Co<sub>2</sub>Nd<sub>3</sub>B<sub>2</sub>N<sub>3</sub> (I4/mmm)
functional: DFT-r2SCAN
resistivity at 300 K: 42.0 μΩ cm

Al<sub>9</sub>Ir<sub>3</sub>Ca<sub>2</sub> (Cmcm)
functional: DFT-r2SCAN
resistivity at 300 K: 34.8 μΩ cm

Al<sub>2</sub>Ti (I4<sub>1</sub>/amd)
functional: DFT-r2SCAN
resistivity at 300 K: 16.8 μΩ cm

Pd<sub>4</sub>La<sub>3</sub>Ge<sub>4</sub> (Immm)
functional: DFT-PBEsol
resistivity at 300 K: 86.4 μΩ cm

Ga<sub>4</sub>Mg<sub>7</sub>Sr<sub>3</sub> (Immm)
functional: DFT-r2SCAN
resistivity at 300 K: 39.4 μΩ cm

Sn<sub>3</sub>Ru<sub>4</sub>Sc (I4/mmm)
functional: DFT-r2SCAN
resistivity at 300 K: 5.1 μΩ cm

CuLuAs<sub>2</sub> (P4/nmm)
functional: DFT-r2SCAN
resistivity at 300 K: 22.6 μΩ cm

SnAsTe3 (R3m)
functional: DFT-PBEsol
resistivity at 300 K: 41.4 μΩ cm